* α-cristobalite SiO2(101) surface with a single-silanol density of 4.9 nm⁻², reaction Zr-O-H* + Hf(NMe2)4 → Zr-O-Hf(NMe2)3* + HNMe2 (next cycle's ligand exchange; following O-H* + ZrCl4 → O-ZrCl3* + HCl and then O-ZrCl3* + H2O → O-ZrCl2(OH)* + HCl and then O-ZrCl2(OH)* + H2O → O-ZrCl(OH)2* + HCl and then O-ZrCl(OH)2* + H2O → O-Zr(OH)3* + HCl; the grafted Zr is bonded to one O and one OH of the surface), 1.63 nm² cell: ωB97M-V//r²SCAN+rVV10 (remark: not checked against measurements) adsorption energy before reaction (negative if bound) -2.21 eV, reaction energy (from the separated reactants to the separated products) -1.49 eV, reaction energy (from the separated reactants to the separated products, at the best site found) -1.72 eV, reaction energy (from the separated reactants to the adsorbed products, before desorption) -3.07 eV, desorption energy of the gaseous product 1.58 eV
* clean, stepped (001) surface of silicon (2×1, SB steps, rebonded edge), reaction BH3(g) → BH2* + H* (dissociative adsorption) at the two atoms of the upper terrace's last dimer (bare Si and bare Si), 4.73 nm² cell: HSE06-D3(BJ)//r²SCAN+rVV10 (remark: not checked against measurements; the steps were kept buckled, though a level form with spins is lower in some methods) adsorption energy before reaction (negative if bound) -2.12 eV, reaction energy (from the separated reactants to the product) -2.03 eV